{"formula": "MnCo3Ga2", "sg": "Cmmm", "case": "(010) surface, 5.9 Å film", "xc": "DFT-PBEsol", "density of states N(E) averaged over approximately EF ± 0.2 eV [states/eV per atom]": 0.749, "spin polarisation in the vicinity of the Fermi level [%]": 5.75, "largest atomic spin magnetic moment [μB]": 2.461}
{"formula": "MgYPd(001) surface", "sg": "No. 62", "case": "17.1 Å film", "xc": "DFT (r2SCAN)", "density of states N(E) averaged over approximately EF ± 0.2 eV [states/eV per atom]": 0.679}
{"formula": "BaNiGe2(11-20) surface", "sg": "No. 166", "case": "6.1 Å film", "xc": "DFT-PBEsol", "density of states N(E) averaged over approximately EF ± 0.2 eV [states/eV per atom]": 0.665}
{"formula": "YRh2GaSi(100) surface", "sg": "No. 129", "case": "6.1 Å film", "xc": "DFT (r2SCAN)", "density of states N(E) averaged over approximately EF ± 0.2 eV [states/eV per atom]": 0.415}
{"formula": "Ru4RhAl5", "case": "(110)-oriented slab, about 9 Å thick ({310} on the underlying cubic axes), with Pt for the outermost Al", "xc": "DFT (r2SCAN)", "density of states N(E) averaged over approximately EF ± 0.2 eV [states/eV per atom]": 0.919}
{"formula": "Co2NiGa3(10-10) surface", "sg": "No. 164", "case": "3.5 Å film", "xc": "DFT (r2SCAN)", "density of states N(E) averaged over approximately EF ± 0.2 eV [states/eV per atom]": 0.540, "spin polarisation in the vicinity of the Fermi level [%]": 8.78, "largest atomic spin magnetic moment [μB]": 1.873}
{"formula": "Ru6Al5P(001) surface", "sg": "No. 71", "case": "6.3 Å film", "xc": "DFT (r2SCAN)", "density of states N(E) averaged over approximately EF ± 0.2 eV [states/eV per atom]": 0.880}
{"formula": "Pt2Ni3Al5(101) surface", "sg": "No. 123", "case": "8.7 Å film", "xc": "DFT-PBEsol", "density of states N(E) averaged over approximately EF ± 0.2 eV [states/eV per atom]": 0.459}
{"formula": "Sr3Au2Sn2(001) surface", "sg": "No. 12", "case": "22.7 Å film", "xc": "DFT-PBEsol", "density of states N(E) averaged over approximately EF ± 0.2 eV [states/eV per atom]": 0.700}
{"formula": "Pt2Sn3(10-11) surface", "sg": "No. 167", "case": "11.1 Å film", "xc": "DFT-PBEsol", "remark": "doubtful", "density of states N(E) averaged over approximately EF ± 0.2 eV [states/eV per atom]": 0.547}
{"formula": "LaNbMnGe2(100) surface", "sg": "No. 119", "case": "8.1 Å film", "xc": "BEEF-vdW", "density of states N(E) averaged over approximately EF ± 0.2 eV [states/eV per atom]": 0.733, "spin polarisation in the vicinity of the Fermi level [%]": 12.07, "largest atomic spin magnetic moment [μB]": 3.181}
{"formula": "FeCo2Pt(110) surface", "sg": "No. 99", "case": "3.7 Å film", "xc": "HSEsol", "remark": "doubtful: the cells may be in different spin or electronic states, so their differences needn't come from the stated change", "density of states N(E) averaged over approximately EF ± 0.2 eV [states/eV per atom]": 0.343, "spin polarisation in the vicinity of the Fermi level [%]": -27.74, "largest atomic spin magnetic moment [μB]": 3.518}
{"formula": "Ag2PO4(001) surface", "sg": "No. 70", "case": "11.8 Å film", "xc": "hybrid DFT (HSE06)", "density of states N(E) averaged over approximately EF ± 0.2 eV [states/eV per atom]": 0.275}
{"formula": "Ti4CN3(010) surface", "sg": "No. 13", "case": "12.0 Å film", "xc": "hybrid DFT (HSE06)", "density of states N(E) averaged over approximately EF ± 0.2 eV [states/eV per atom]": 0.276}
{"formula": "Au2Ag3Zn6", "case": "(001)-oriented slab, about 10 Å thick (on the ordered crystal's own axes), with Pt for the outermost Au", "xc": "DFT (r2SCAN)", "density of states N(E) averaged over approximately EF ± 0.2 eV [states/eV per atom]": 0.315}
{"formula": "CaNiCN", "case": "(100)-oriented slab, about 9 Å thick (on the ordered crystal's own axes)", "xc": "rev-vdW-DF2", "density of states N(E) averaged over approximately EF ± 0.2 eV [states/eV per atom]": 0.461}
{"formula": "CaIrGaAl(11-20) surface", "sg": "No. 160", "case": "17.1 Å film", "xc": "DFT (r2SCAN)", "density of states N(E) averaged over approximately EF ± 0.2 eV [states/eV per atom]": 0.497}
{"formula": "MnPt2Zn8", "sg": "Immm", "case": "(010) surface, 10.5 Å film", "xc": "DFT (r2SCAN)", "remark": "not the ground state", "density of states N(E) averaged over approximately EF ± 0.2 eV [states/eV per atom]": 0.333, "largest atomic spin magnetic moment [μB]": 4.109}
{"formula": "Y2ScRh3(100) surface", "sg": "No. 65", "case": "9.4 Å film", "xc": "r²SCAN+SOC", "remark": "doubtful", "density of states N(E) averaged over approximately EF ± 0.2 eV [states/eV per atom]": 0.592}
{"formula": "Zr2InN(11-20) surface", "sg": "No. 166", "case": "4.9 Å film", "xc": "hybrid DFT (HSE06)", "density of states N(E) averaged over approximately EF ± 0.2 eV [states/eV per atom]": 0.380}
{"formula": "AuGa2(111) surface", "sg": "No. 225", "case": "14.0 Å film", "xc": "DFT (LDA)", "density of states N(E) averaged over approximately EF ± 0.2 eV [states/eV per atom]": 0.382}
{"formula": "D019 WIr3(0001) surface", "case": "6.6 Å film", "xc": "DFT (r2SCAN)", "density of states N(E) averaged over approximately EF ± 0.2 eV [states/eV per atom]": 0.608}
{"formula": "Ta4Mn(110) surface", "sg": "No. 87", "case": "10.2 Å film", "xc": "DFT (r2SCAN)", "density of states N(E) averaged over approximately EF ± 0.2 eV [states/eV per atom]": 0.810}
{"formula": "BaRh4Sn6(001) surface", "sg": "No. 121", "case": "9.6 Å film", "xc": "DFT-PBEsol", "density of states N(E) averaged over approximately EF ± 0.2 eV [states/eV per atom]": 0.577}